DFT results

tetragonal Ta4N5 (I4/m), Mn at an interstitial site (Mn_i) by PBEsol on r2SCAN geometries → local magnetic moment on Mn 3.43 μB
hexagonal NbB2 (P6/mmm), migration of the Mn interstitial by r²SCAN → Mn magnetic moment in the lowest-energy configuration 0 μB, relaxation volume Ω_rel of the lowest-energy state 17.7 Å3, d_min(Mn-B) in the lowest-energy configuration 1.92 Å